DFT results

r2SCAN+rVV10 run on Sn₂ICl₃ (C2/m, #12) finished: computed least direct gap with spin-orbit coupling = 2.56 eV